| Compound | Symmetry | System | Theory | Result |
|---|---|---|---|---|
| rhombohedral barium titanate | - | Sc_Ba | DD-RSH-CAM | Sc–O nearest-neighbour bond length for charge +1 2.05 Å; off-center displacement of Sc (charge state +1) 0.92 Å; Sc–O nearest-neighbour bond length for charge 0 2.04 Å; off-center displacement of Sc (charge state 0) 0.92 Å |
| wurtzite BeO | P63mc | Sc on Be's site | DD-RSH-CAM | Sc–O nearest-neighbour bond length for charge +1 1.90 Å; off-center displacement of Sc (charge state +1) 0.12 Å; Sc–O nearest-neighbour bond length for charge 0 1.95 Å; off-center displacement of Sc (charge state 0) 0.20 Å; Sc–O nearest-neighbour bond length for charge -2 1.99 Å; off-center displacement of Sc (charge state -2) 0.48 Å |